the asymmetric 34.3° tilt grain boundary about [110], (-6 6 5)/(1 -1 -3) in bcc Mo was studied in r2SCAN + Landauer transport (remark: this method missed its lab check), where its resistance-area product equals 1.00 fΩ m², its mean electron reflectivity seen from the (-6 6 5) grain equals 54.5 %, its mean electron reflectivity seen from the (1 -1 -3) grain equals 55.5 % and its area-normalized Landauer conductance equals 0.5477 ×10¹⁵ S/m².
Within PBEsol + Landauer transport, the Σ43 (761)[-111] symmetric tilt grain boundary in fcc Rh (remark: the same calculation in r2SCAN missed its lab check; a lower structure may exist; may depend on the cell's size) is found to have a resistance-area product of 0.282 fΩ m², a mean electron reflectance of 39.4 % and an area-normalized Landauer conductance of 1.396 ×10¹⁵ S/m².
Within LAK + Landauer transport, the Σ3 (112)[1-10] symmetric tilt grain boundary in CsCl-type RhAl (remark: the same calculation in r2SCAN missed its lab check on pure metals' clean boundaries) is found to have a resistance-area product of 1.91 fΩ m², a mean electron reflectance of 44.1 % and an area-normalized Landauer conductance of 0.2306 ×10¹⁵ S/m².
the Σ3 (112)[1-10] symmetric tilt grain boundary in fcc Ir was studied in LAK + Landauer transport (remark: the same calculation in r2SCAN missed its lab check), where its resistance-area product equals 0.607 fΩ m², its mean electron reflectance equals 54.4 % and its area-normalized Landauer conductance equals 0.8954 ×10¹⁵ S/m².
the Σ67 (337)[1-10] symmetric tilt grain boundary in fcc Cu was studied in PBEsol + Landauer transport (remark: the same calculation in r2SCAN missed its lab check; a lower structure may exist; may depend on the cell's size; the boundary changed form in its last relaxation), where its resistance-area product equals 0.0922 fΩ m², its mean electron reflectance equals 9.47 % and its area-normalized Landauer conductance equals 1.026 ×10¹⁵ S/m².
the Σ61 (954)[-111] symmetric tilt grain boundary in bcc W was studied in r2SCAN + Landauer transport (remark: this method missed its lab check; may not be converged), where its resistance-area product equals 1.15 fΩ m², its mean electron reflectance equals 49.0 % and its area-normalized Landauer conductance equals 0.4261 ×10¹⁵ S/m².
4 atomic planes of hcp Ti(0001) sandwiched between two fcc Cu(111) electrodes (bottom layer first, near-coincidence cell with 4, 3 and 4 surface unit cells, strain no more than 0.4%, twist angles between neighbouring crystals' close-packed directions θ_1 = 30°, θ_2 = 30°, leads mutually twinned) was studied in r2SCAN + Landauer transport (remark: this method missed its lab check on sharp joins of pure metals; an idealized interface), where its resistance-area product equals 4.98 fΩ m², its mean electron reflectance equals 84.8 % and its area-normalized Landauer conductance equals 0.1703 ×10¹⁵ S/m².
Within r2SCAN + Landauer transport, the (201) twin boundary in MnP-type NiSi (remark: this method missed its lab check on pure metals' clean boundaries) is found to have a resistance-area product of 1.23 fΩ m², a mean electron reflectance of 44.4 % and an area-normalized Landauer conductance of 0.3612 ×10¹⁵ S/m².
the 52° asymmetric boundary joining the (-8 -3 1) and (4 1 1) faces of two theta-CuAl2 grains was studied in r2SCAN + Landauer transport (remark: this method missed its lab check on pure metals' clean boundaries), where its resistance-area product equals 1.07 fΩ m², its mean electron reflectivity seen from the (-8 -3 1) grain equals 49.7 %, its mean electron reflectivity seen from the (4 1 1) grain equals 50.2 % and its area-normalized Landauer conductance equals 0.4673 ×10¹⁵ S/m².
Within PBEsol + spin-orbit coupling + Landauer transport, the fcc Cu(001) / fcc Ir(001) junction (listed from the bottom up, matched at 10:9 surface cells, strained by up to 1%, each crystal's close-packed rows turned from the last one's by 18°) (remark: the same calculation in r2SCAN missed its lab check; an idealized interface) is found to have a resistance-area product of 0.880 fΩ m², an average electron reflection coefficient, incident from the bottom Cu of 42.9 %, an electron reflection coefficient R (mean), top Ir side incidence of 67.7 % and an area-normalized Landauer conductance of 0.6288 ×10¹⁵ S/m².
the Σ53 (6-41)[11-2] symmetric tilt grain boundary in fcc Al was studied in LAK + Landauer transport (remark: the same calculation in r2SCAN missed its lab check), where its resistance-area product equals 0.399 fΩ m², its mean electron reflectance equals 35.2 % and its area-normalized Landauer conductance equals 0.8826 ×10¹⁵ S/m².
Within PBEsol + spin-orbit coupling + Landauer transport, the Au-rich antiphase boundary on (1 1 1) with displacement vector 1/2[1 0 0] in fluorite AuAl2 (remark: the same calculation in r2SCAN missed its lab check on pure metals' clean boundaries) is found to have a resistance-area product of 1.12 fΩ m², a mean electron reflectance of 44.2 % and an area-normalized Landauer conductance of 0.3936 ×10¹⁵ S/m².